First-principles data

Task: estimate the HSE06 hybrid DFT result for the (10-10) surface plane of Sc$_2$RuAl$_3$ intermetallic in P6$_3$/mmc (thickness t = 13.7 Å).
Answer: DOS near E$_F$ (about ±0.2 eV) 0.489 states/eV per atom

Q: What does AM05 give for the (10-10) surface of Sc4CoPd2Zn in R-3m (4.0 Å film)?
A: The workfunction is 2.49 eV.

Task: estimate the HSE06 hybrid DFT result for a neutral vacant oxygen site (next to 1 In and 1 Sb) in Ba$_3$InSb$_2$O$_9$ in P-3m1 (supercell size: 45 atoms).
Answer: DOS near E$_F$ (about ±0.4 eV) 0.058 states/eV per atom

Q: What does DFT (PBEsol) give for SrPdAuSn2 in P4/nmm?
A: The formation energy from the elements is -0.67 eV/atom.

Task: estimate the DFT (PBEsol) result for bismuth incorporated on the germanium sublattice in rutile GeO$_2$ (1 of 8 replaced).
Answer: calculated HOMO-LUMO energy gap ΔE$_{HL}$ 0.000 eV

Task: estimate the DFT-LDA result for the (1 0 0) surface plane of strontium lanthanum silver selenide SrLaAgSe$_3$ in P2$_1$/m (thickness t = 15.3 Å) (remark: doubtful: it includes the strain energy of another functional's geometry).
Answer: surface energy per unit area 0.81 J/m2

Task: estimate the r²SCAN+rVV10 result for MgSc$_5$Ni$_4$ intermetallic in P4/mmm.
Answer: DOS near E$_F$ (about ±0.2 eV) 0.690 states/eV per atom

Task: estimate the BEEF-vdW result for TiPd$_3$Zn$_4$ intermetallic in P4/mmm.
Answer: cell volume per atom 15.1 A^3/atom

Q: What does r²SCAN+rVV10 give for phosphorus incorporated on the nitrogen sublattice in H$_4$MnAs$_3$NS$_6$ in R3 (1 of 4 replaced) (remark: doubtful: it includes the strain energy of another functional's geometry)?
A: The ΔE$_{sub}$ is 2.53 eV.

Task: estimate the DFT (PBEsol) result for the (11-20) surface plane of titanium indium nitride Ti$_2$In$_2$N in R-3m (thickness t = 6.2 Å).
Answer: DOS near E$_F$ (about ±0.2 eV) 0.642 states/eV per atom

Q: What does SevenNet-l3i5 (machine-learned potential) give for iodine incorporated on the sulfur sublattice (site 1 of 4) in 8H-ZnS (1 of 32 replaced)?
A: The ΔE$_{sub}$ is 0.97 eV.

Q: What does r²SCAN+rVV10 give for Sn$_2$InSbSe$_5$ in Cmc2$_1$?
A: The lowest zone-centre optic mode frequency (negative when imaginary) is 22.90 cm-1.